[PET-OMat-S (machine-learned potential)] orthorhombic Sc5Ge2Te2 [Cmce, No. 64], neutral Te-site vacancy, 36-atom cell, chemical potentials of the pure elements: defect formation energy = 3.7 eV
[HSEsol] InSiTe3, two-dimensional crystal: effective mass of electrons = 0.33 m_0
[PBEsol] (11-20)-oriented rhombohedral Ba2NiCu surface [R3m, No. 160], 6.4 Å thick layer: theoretical VBM–CBM gap = 0.0 eV
[BEEF-vdW] tetragonal La4AgAl [P4/mmm, No. 123], neutral La-site vacancy (next to 1 Ag, 4 Al and 9 La), 24-atom cell, chemical potentials of the pure elements (remark: doubtful: it includes the strain energy of another functional's geometry): defect formation energy = 1.0 eV